amorphous SiO2 with 4.1 OH per nm², surface O atom (bonded to Si, and to Hf of the adsorbate; 0.5 Å below the adsorbate-free surface's top heavy atom; one of 2 alike) beside the adsorbed product of the step O-H* + O-HfI3* → (O)2HfI2* + HI (earlier: HfI4 binds at O-H and loses I as HI), coverage 0.69 per nm²; r2SCAN on r2SCAN+rVV10 geometries (remark: one small patch, and a learned potential made the glass; the surface is metastable, as it has a lower form; the product may have lower forms); Q_Bader of O (ground state) -1.40 e; q_Bader(O) with the core hole (hole charge included) -0.81 e; CLS_max − CLS_min for O 1s over like atoms (initial state) 0.12 eV
the reaction Al(N(CH3)2)3Cl* → Al(N(CH3)2)2Cl* + N(CH3)2* on Al-terminated γ-TiAl(110); optB88-vdW//rev-vdW-DF2 (remark: the same calculation in rev-vdW-DF2 missed its lab check); activation barrier relative to the adsorbed reactant 0.63 eV
amorphous 3:1:2 indium-gallium-zinc oxide, O atom (neighbours Zn at 1.95 Å (which has 4 O), Ga at 2.14 Å (5 O), In at 2.19 Å (6 O), In at 2.24 Å (6 O); H at 2.24 Å; 2.24 Å from the defect) at interstitial H (charge 0; as H on metal; nearest metals Zn at 1.7 Å, In at 2.6 Å, In at 2.7 Å, Zn at 3.0 Å and Ga at 3.0 Å); LAK on r2SCAN geometries (remark: a learned potential made the glass; the structure isn't a minimum in HSE06; this form is never the stable one in HSE06); ¹⁷O a_iso -40.6 MHz; smallest-magnitude principal value of the ¹⁷O hyperfine tensor -24.3 MHz; principal ¹⁷O HFCC (middle in magnitude) -24.9 MHz; largest-magnitude principal component of the oxygen-17 hyperfine interaction -72.7 MHz
zinc-blende BAs, In at the B position (In_B), neutral, 1e20 defects/cm³; HSE06 (partly with r2SCAN force constants) + T-matrix and Boltzmann transport (remark: the same calculation in r2SCAN missed its lab check; from a small supercell, whose images affect the defect strongly); lattice contribution to the thermal conductivity at 200 K 176 W/m·K; lattice contribution to the thermal conductivity at 400 K 119 W/m·K; lattice contribution to the thermal conductivity at 600 K 97.7 W/m·K
Ge-O bond breaking by HF(aq) plus H₃O⁺(aq) in GeO₂ modeled as a Ge(OH)₂F-OGe(OH)₃ cluster, 3 further explicit waters, etchant at 1 mol/L, its parts already together, associative path; LC-ωPBE-D3(BJ)/SMD//B3LYP-D4 (remark: this method missed its lab check); ΔG‡ at 25 °C (maximum rise in G from the reactants or any prior minimum) 30.6 kJ/mol; log₁₀(k_TST/s⁻¹) per bond (25 °C, [preassociated etchant] = 1 M) 7.4
bare a-HfO₂, surface Hf atom (bonded to 6 O; 1.3 Å below the surface's top heavy atom; one of 2 alike); r2SCAN on r2SCAN+rVV10 geometries (remark: one small patch, and a learned potential made the glass); Q_Bader of Hf (ground state) 2.59 e; q_Bader(Hf) with the core hole (hole charge included) 2.73 e; CLS_max − CLS_min for Hf 4f7/2 over like atoms (initial state) 0.42 eV
clean Mo(110) surface, surface Mo atom (bonded to H and 10 Mo, and to S of the adsorbate; 0.1 Å above the adsorbate-free surface's top heavy atom) beside reacted MeSH (split into CH3S (on Mo) and H (on Mo)), coverage 0.89 per nm²; RPBE ΔSCF on r2SCAN+rVV10 geometries (remark: its lab check passed, but had no case like this; other products may be lower); Mo 3d5/2 core-level binding energy relative to E_F (calibrated against one experimental peak) 227.81 eV; Mo 3d5/2 chemical shift referenced to the substrate's own Mo 3d5/2 line -0.09 eV
SiH₃F adsorbed on the (110) facet of tetragonal-phase MoSi₂ terminated by molybdenum and silicon; detailed balance with unit sticking on optB88-vdW//rev-vdW-DF2 (remark: the same calculation in rev-vdW-DF2 missed its lab check on binding energies); log10 of the desorption rate constant in s⁻¹ at 200 °C 3.4; log10 of the desorption rate constant in s⁻¹ at 300 °C 5.6; log10 of the desorption rate constant in s⁻¹ at 400 °C 7.1
bare Cu(111), C atom (bonded to H and 2 N; C-N 1.33 to 1.35 Å) of intact adsorbed 1,2,4-triazole, coverage 1.14 per nm²; r2SCAN ΔSCF on r2SCAN+rVV10 geometries (remark: its lab check passed, but had no case like this); C 1s core-level binding energy relative to E_F (calibrated against one experimental peak) 286.11 eV
dissociation of adsorbed cyclo[CH(O)CHCHCHCHCH] into cyclo[CCHCH(O)CHCHCH]* and H* on Ru(101̄5); rev-vdW-DF2 (remark: not checked against measurements); surface reaction energy ΔE, each adsorbate in its own cell 0.03 eV
isolated neutral F–Cd atom pair, lowest electronic state found, head-on collision, by centre-of-mass energy; scalar-relativistic ωB97M-V (remark: not checked against measurements); turning-point distance for a collision energy of 1000 eV 0.4767 angstrom; turning-point distance for a collision energy of 3000 eV 0.3103 angstrom
a-Al₂O₃ slab with 7.2 surface OH per nm², reaction [C6H6N]* + MoOCl4 → Cl* + [C6H6N]MoOCl3 at a full inhibitor layer of aniline (bound by aniline + OH* → C6H6N* + H2O; 4.5 per nm²), less one molecule per cell,, 1.11 nm² cell, gas at 10 Pa; transition-state theory on r2SCAN+rVV10 (remark: not checked against measurements; from a constrained structure, not a true saddle; one patch of a glass that a learned potential made; the slab has a lower form; with estimated vibrations); log10 of the net rate per site in s⁻¹ at 250 °C, for this reaction in the absence of competing ones 3.8; log10 of the net rate per site in s⁻¹ at 400 °C, for this reaction in the absence of competing ones 3.1; log10 of the net rate per site in s⁻¹ at 550 °C, for this reaction in the absence of competing ones 2.5